| Formula | Symmetry | Theory | Remark | Result |
|---|---|---|---|---|
| monoclinic TiFeO₃F | Pc | r²SCAN+U | - | largest atom-resolved magnetic moment 3.93 μB; magnetic polarization J 0.00 T; energy of the lowest non-ferromagnetic order relative to the ferromagnetic state -36 meV per magnetic atom |
| monoclinic WO₂ | P2₁/c | r²SCAN+U | - | largest atom-resolved magnetic moment 0.62 μB; magnetic polarization J 0.00 T; energy of the lowest non-ferromagnetic order relative to the ferromagnetic state -183 meV per magnetic atom |
| orthorhombic MnLuB₂ | Pnma | r2SCAN | - | largest atom-resolved magnetic moment 2.70 μB; magnetic polarization J 0.00 T; absolute DOS spin polarization at EF 0.00 %; energy of the lowest non-ferromagnetic order relative to the ferromagnetic state -25 meV per magnetic atom |
| orthorhombic Ti₃O₅ | Cmcm | HSE06 | - | largest atom-resolved magnetic moment 0.69 μB; magnetic polarization J 0.00 T; energy of the lowest non-ferromagnetic order relative to the ferromagnetic state -9 meV per magnetic atom |
| monoclinic Mo₃AlN₅ | P2₁ | r2SCAN | the magnetic order is undecided | largest atom-resolved magnetic moment 0.61 μB; magnetic polarization J 0.00 T; absolute DOS spin polarization at EF 0.00 %; energy of the lowest non-ferromagnetic order relative to the ferromagnetic state -2 meV per magnetic atom |
| orthorhombic NbCo₂Si | Cmcm | r2SCAN | - | largest atom-resolved magnetic moment 0.80 μB; magnetic polarization J 0.00 T; absolute DOS spin polarization at EF 0.00 %; energy of the lowest non-ferromagnetic order relative to the ferromagnetic state -12 meV per magnetic atom |
| orthorhombic Sc₆CoCu₅O₁₃ | Amm2 | r²SCAN+U | - | largest atom-resolved magnetic moment 2.73 μB; magnetic polarization J 0.00 T; energy of the lowest non-ferromagnetic order relative to the ferromagnetic state -251 meV per magnetic atom |
| monoclinic SnSr₂C₃ | C2/m | r2SCAN | the magnetic order is undecided | largest atom-resolved magnetic moment 0.06 μB; magnetic polarization J 0.02 T; absolute DOS spin polarization at EF 3 % |
| Mn(O2)(OH)2·2H2O | P21/c | r²SCAN+U+rVV10 | - | largest atom-resolved magnetic moment 2.51 μB; magnetic polarization J 0.00 T; energy of the lowest non-ferromagnetic order relative to the ferromagnetic state -27.7 meV per magnetic atom |
| monoclinic ReFe₃O₈ | C2 | r2SCAN | - | largest atom-resolved magnetic moment 3.68 μB; magnetic polarization J 0.00 T; energy of the lowest non-ferromagnetic order relative to the ferromagnetic state -158 meV per magnetic atom |
| tetragonal PtFe₂H | I4mm | r2SCAN | - | largest atom-resolved magnetic moment 2.83 μB; magnetic polarization J 0.00 T; absolute DOS spin polarization at EF 0.00 %; energy of the lowest non-ferromagnetic order relative to the ferromagnetic state -17 meV per magnetic atom |
| pyrite-type RuO₂ | - | r2SCAN | - | largest atom-resolved magnetic moment 0.57 μB; magnetic polarization J 0.00 T; absolute DOS spin polarization at EF 0.00 %; energy of the lowest non-ferromagnetic order relative to the ferromagnetic state -6 meV per magnetic atom |
| LiMn2O4 | P-4m2 | r²SCAN+U | the magnetic order is undecided | largest atom-resolved magnetic moment 3.29 μB; magnetic polarization J 0.49 T; energy of the lowest non-ferromagnetic order relative to the ferromagnetic state -14 meV per magnetic atom |
| tetragonal Mn₄LuSi₂ | P4₂/mnm | r2SCAN | - | largest atom-resolved magnetic moment 3.28 μB; magnetic polarization J 0.00 T; absolute DOS spin polarization at EF 0.00 %; energy of the lowest non-ferromagnetic order relative to the ferromagnetic state -214 meV per magnetic atom |
| CrZn3P4 | P-1 | r²SCAN+rVV10 | - | largest atom-resolved magnetic moment 2.61 μB; magnetic polarization J 0.00 T; absolute DOS spin polarization at EF 0.00 %; energy of the lowest non-ferromagnetic order relative to the ferromagnetic state -77 meV per magnetic atom |
| orthorhombic V₂AgO₅ | Pna2₁ | r²SCAN+U | the magnetic order is undecided | largest atom-resolved magnetic moment 0.76 μB; magnetic polarization J 0.11 T; energy of the lowest non-ferromagnetic order relative to the ferromagnetic state 0.0 meV per magnetic atom |